With LAK on r2SCAN geometries, we obtain for MgZnO2 (Pmc21) with Ce on 12.5% of the Zn sites (2.6×10²¹ cm⁻³) (ordered alloy, periodic array of neutral dopants, at the undoped r2SCAN lattice, no spin-orbit coupling) (remark: not checked against measurements) a mean energy of the third-lowest majority-spin Ce f level in the conduction band (above the valence band edge) of 5.63 eV, a bottom of the third-lowest majority-spin Ce f level in the conduction band (above the valence band edge) of 4.87 eV, a top of the third-lowest majority-spin Ce f level in the conduction band (above the valence band edge) of 7.28 eV, a filling of the third-lowest majority-spin Ce f level in the conduction band of 0.0 % and a share on Ce of the third-lowest majority-spin Ce f level in the conduction band of 84 %.